DFT results

## a-HfO2 slab with 6.7 surface OH per nm², reaction O-H* + Hf(NO3)4 → O-Hf(NO3)3* + HNO3 at a full inhibitor layer of aniline (bound by aniline + OH* → C6H6N* + H2O; 4.2 per nm²), 1.19 nm² cell
r2SCAN+rVV10 results
remark: not checked against measurements; a surface atom is drawn up, over an unknown barrier; one patch of a glass that a learned potential made
reaction energy including product desorption, relative to the separated reactants: 2.21 eV

## pristine TiN(100), reaction [C2H3O2]* + Mo(CO)6 → [C2H3O2]Mo(CO)5* + CO at a full inhibitor layer of acetic acid (bound by AcOH → C2H3O2* + ½ H2; 5.6 per nm²), less one molecule per cell,, 1.78 nm² cell
rev-vdW-DF2//r2SCAN+rVV10 results
remark: not checked against measurements; other bonds change too
ΔE, separated reactants → adsorbed products: 0.42 eV